[DFT (PBE)] Hf₃LaO₁₀Ta (space group #8): density = 7.62 g/cm³, energy above competing phases = 27 meV/atom, cohesive energy = 7.53 eV/atom
[DFT (r2SCAN)] NaCl (space group Cmcm): density = 2.07 g/cm³, energy above competing phases = 77 meV/atom, cohesive energy = 3.21 eV/atom [observed: NaCl (Fm-3m): cohesive energy 3.28 eV per atom; NaCl (rocksalt, Fm-3m): density 2.163 g/cm³ (single crystal)]
[DFT (r2SCAN)] FePtCu (space group Imm2): density = 13.24 g/cm³, energy above competing phases = 24 meV/atom, cohesive energy = 4.96 eV/atom, states at Fermi level = 0.48 per eV per atom
[DFT (r2SCAN)] BaS₂ (space group #15): density = 3.74 g/cm³, energy above competing phases = -8 meV/atom, cohesive energy = 4.32 eV/atom [observed: density 3.84 g/cm³ (YbS2 type, single crystal, X-ray density, X-ray diffraction)]
[DFT (PBE)] OsTa₃ (space group #223): density = 17.67 g/cm³, energy above competing phases = -125 meV/atom, cohesive energy = 8.53 eV/atom, states at Fermi level = 0.65 per eV per atom
[r2SCAN+rVV10] O₆Rb₂RuTa (space group #74): density = 6.22 g/cm³, energy above competing phases = 45 meV/atom, cohesive energy = 5.49 eV/atom
[DFT (r2SCAN)] Be3ReN4 (space group I-42m): density = 6.29 g/cm³
[DFT (r2SCAN)] CoFe₂Ir (space group #225): density = 11.86 g/cm³, cohesive energy = 5.48 eV/atom, states at Fermi level = 0.63 per eV per atom
[DFT (r2SCAN)] quadruple perovskite Cu₃LaO₁₂V₄: density = 6.07 g/cm³, energy above competing phases = 60 meV/atom, cohesive energy = 5.70 eV/atom, states at Fermi level = 0.32 per eV per atom
[DFT (r2SCAN)] NiPt₄Y (space group #160): density = 15.58 g/cm³, energy above competing phases = 95 meV/atom, cohesive energy = 5.90 eV/atom, states at Fermi level = 0.76 per eV per atom
[DFT (PBE)] RbPrSe2 (space group P63/mmc): density = 4.71 g/cm³
[optB86b-vdW] face-centered cubic Ti: density = 4.71 g/cm³, states at Fermi level = 1.699 per eV per atom [observed: Ti (P63/mmc): density 4.5 g/cm³ (wire)]
[DFT (r2SCAN)] brownmillerite GaMnO₅Sr₂: density = 5.27 g/cm³, energy above competing phases = -7 meV/atom, cohesive energy = 5.27 eV/atom
[r2SCAN+rVV10] Na2YAuO3 (space group P4/mmm): density = 6.63 g/cm³, energy above competing phases = 45 meV/atom, cohesive energy = 4.84 eV/atom
[DFT (r2SCAN)] B₂CaO₄(I): density = 2.71 g/cm³, energy above competing phases = 22 meV/atom, cohesive energy = 6.60 eV/atom [observed: density 2.715 g/cm³ (single crystal, X-ray density, X-ray diffraction)]
[r2SCAN+U] F₆FeNi (space group #14): density = 4.11 g/cm³, energy above competing phases = 21 meV/atom
[r2SCAN+U] Mn₃O₈Ti₃ (space group #13): density = 4.45 g/cm³, energy above competing phases = 17 meV/atom
[r2SCAN+rVV10] Cl₆KTi₃ (space group #148): density = 2.69 g/cm³, energy above competing phases = 106 meV/atom, cohesive energy = 4.13 eV/atom
[DFT (r2SCAN)] Al₂LaNi₂ (space group #139): density = 5.72 g/cm³, cohesive energy = 4.56 eV/atom, states at Fermi level = 0.88 per eV per atom
[DFT (r2SCAN)] CGd₂Re₂Si₂ (space group #12): density = 10.31 g/cm³, energy above competing phases = -41 meV/atom, cohesive energy = 6.38 eV/atom, states at Fermi level = 0.49 per eV per atom
[DFT (r2SCAN)] Mg2FeH4 (space group Cmcm): density = 2.87 g/cm³, energy above competing phases = 58 meV/atom, cohesive energy = 2.71 eV/atom
[r2SCAN+rVV10] ClFeO₃Sr₂ (space group #129): density = 4.80 g/cm³, energy above competing phases = -27 meV/atom, cohesive energy = 5.36 eV/atom
[vdW-DF-cx] NNaSn (space group #186): density = 4.87 g/cm³, energy above competing phases = 16 meV/atom
[r2SCAN+rVV10] GeNaNi₃S₂ (space group #166): density = 4.82 g/cm³, energy above competing phases = 125 meV/atom, cohesive energy = 4.22 eV/atom, states at Fermi level = 0.18 per eV per atom
[DFT (r2SCAN)] K₂O₇Pb₂Si₂ (space group #164): density = 5.19 g/cm³, energy above competing phases = -54 meV/atom, cohesive energy = 5.14 eV/atom
[DFT (PBE)] ErPdSi (space group Pnma): density = 9.01 g/cm³, energy above competing phases = 18 meV/atom, states at Fermi level = 0.48 per eV per atom
[r2SCAN+U] O₁₀PPbV₃ (space group #1): density = 4.16 g/cm³, energy above competing phases = 17 meV/atom
[r2SCAN+D4] SbH2SCl3 (space group P21/m): density = 2.60 g/cm³, energy above competing phases = 2 meV/atom
[r2SCAN+rVV10] O₆OsRb₂Ta (space group #74): density = 7.18 g/cm³, energy above competing phases = 24 meV/atom, cohesive energy = 5.71 eV/atom
[r2SCAN+rVV10] MgCdTe2 (space group P-4m2): density = 4.79 g/cm³, cohesive energy = 2.81 eV/atom
[DFT (r2SCAN)] AsOsTe (space group #43): density = 10.79 g/cm³, cohesive energy = 4.67 eV/atom [observed: AsOsTe (arsenopyrite type, P21/c): density 10.99 g/cm³ (298 K, X-ray density)]
[DFT (r2SCAN)] PtTc (space group #187): density = 16.65 g/cm³, cohesive energy = 6.04 eV/atom, states at Fermi level = 0.99 per eV per atom